When ZrSi (phase not stated) is measured, the density is 5.65 g/cm³ (X-ray density). Within r²SCAN, ZrSi [Cmcm] is found to have a density ρ of 5.53 g cm⁻³, an E_compound − E_competing phases of 48 meV per atom, a cohesive energy of the solid of 6.11 eV atom⁻¹ and a density of states at the Fermi energy of 0.28 per eV per atom. BiPtO [P4/nmm] was studied in r2SCAN+rVV10, where its density ρ equals 12.96 g cm⁻³, its E_compound − E_competing phases equals 273 meV per atom, its cohesive energy of the solid equals 4.37 eV atom⁻¹ and its density of states at the Fermi energy equals 0.39 per eV per atom. Within PBEsol, Pt2ZrAl [P63/mmc] is found to have a density ρ of 12.50 g cm⁻³, an E_compound − E_competing phases of -49 meV per atom and a density of states at the Fermi energy of 0.59 per eV per atom. Nd3SiN3 [P21/m] was studied in r²SCAN, where its density ρ equals 7.05 g cm⁻³, its E_compound − E_competing phases equals 96 meV per atom and its density of states at the Fermi energy equals 0.16 per eV per atom.